formula & symmetry & case & theory & remark & result \\
\hline
C11b Ti$_2$Pd & - & Mo$_{Ti}$, 1 in 18 & optB86b-vdW & doubtful: it includes the strain energy of another functional's geometry & substitution energy E$_{sub}$ 1.1 eV \\
Cs$_2$MoOF$_5$ & I4mm, no. 107 & - & HSE & - & formation energy per atom -2.8 eV/atom \\
TaW & P-1 & - & GGA-PBEsol & - & mean density of states in a window of roughly ±0.4 eV centred on E$_F$ 0.695 states/eV per atom \\
SrPbAl2O6 & Fm-3m & - & HSE & - & volume 11 Å³ per atom \\
SrCu$_4$Sn$_2$ & I4/mcm, no. 140 & Eu$_{Sr}$, 1 in 4 & GGA-PBEsol & - & mean density of states in a window of roughly ±0.4 eV centred on E$_F$ 0.510 states/eV per atom; spin polarisation near the Fermi level 43.20 %; total magnetization of the cell 6.949 μB; maximum site-projected spin moment 6.815 μB \\
Hf$_2$ZrSnSe$_8$ & P2/m, no. 10 & Sn$_{Hf}$ (q = 0) (site 2 of 2), 24-atom cell, from the pure elements & MACE-MPA-0 (machine-learned potential) & doubtful: it includes the strain energy of another functional's geometry & defect formation energy 3.3 eV \\
(11-20) TiNbCAs surface & P-6m2, no. 187 & 8.1 Å film & optB88-vdW & - & theoretical bandgap 0.0 eV \\
U4ReOsAl6 & P-3m1 & (10-10) surface, 4.5 Å film & rVV10 & - & theoretical bandgap 0.0 eV \\
NbTi$_2$SnS$_8$ & C2, no. 5 & - & r²SCAN & - & mean density of states in a window of roughly ±0.4 eV centred on E$_F$ 0.325 states/eV per atom \\
(101) NiCuIn$_4$ surface & P4/mmm, no. 123 & 7.1 Å film & GGA-PBEsol & - & work function 4.2 eV \\
Pb$_3$S$_2$Te & P-1, no. 2 & Br$_{Te}$, 1 in 4 & r²SCAN+rVV10 & doubtful: it includes the strain energy of another functional's geometry & substitution energy E$_{sub}$ -0.4 eV \\
CuAlTe$_2$ & I-42d, no. 122 & Mn$_{Cu}$, 1 in 8 & r²SCAN & - & substitution energy E$_{sub}$ 0.7 eV \\